Computed values

compound & space group & case & theory & remark & result \\
\hline
ZnCdTaN₃ & #12 & - & HSE & doubtful: it includes the strain energy of another functional's geometry & ΔE_mix vs. C2/m Cd₂TaN₃ and C2/m Zn₂TaN₃ 10.68 meV/atom \\
GaS & #12 & - & TASK & - & electron effective mass 0.84 m_0 \\
BaTa5O8 & P4/m & neutral N interstitial, 28-atom cell & optB86b-vdW & - & density of states within about 0.4 eV of the Fermi energy 0.239 states/eV per atom \\
InAl₄PAs₄ & #44 & neutral H interstitial, 50-atom cell, chemical potentials of the pure elements & r²SCAN & doubtful & formation energy E_f 2.02 eV \\